compound, space group, case, functional, remark, result
As2S2Se, -, "Zn substituting for As (site 2 of 2) in a sheet, 1 in 8", r2SCAN+rVV10, -, net spin moment of the cell 1 μB; largest spin moment on one atom 0.220 μB
CsK2OsO4, "I-4m2, no. 119", -, DFT-PBEsol, -, transverse speed of sound in a polycrystal 1.822 km/s; elastic Debye temperature 225.3 K
Hf3Rh2In3, "P31m, no. 157", -, DFT-r2SCAN, -, lattice constant a 7.420 Å; lattice constant c 3.286 Å
LaZnSi, "P63/mmc, no. 194", -, DFT-HSE06, -, density of states within about 0.4 eV of the Fermi level 0.457 states/eV per atom
Rh2NiAl3, "P4/mmm, no. 123", -, HISS, -, density of states within about 0.2 eV of the Fermi level 0.272 states/eV per atom
Ba2MgAl2As4, "C2/m, no. 12", -, DFT-r2SCAN, -, formation energy -1.0 eV per atom
Ba6HfO8, "Fm-3m, no. 225", "Ba_i[0], 30-atom supercell", DFT-PBEsol, "doubtful: the moment doesn't fit the electron count, so bands are partly filled on this k-mesh", net spin moment of the cell 1.555 μB; largest spin moment on one atom 0.124 μB
Ba2TlPCl2, "P-6m2, no. 187", -, DFT-r2SCAN, -, volume 35 Å³ per atom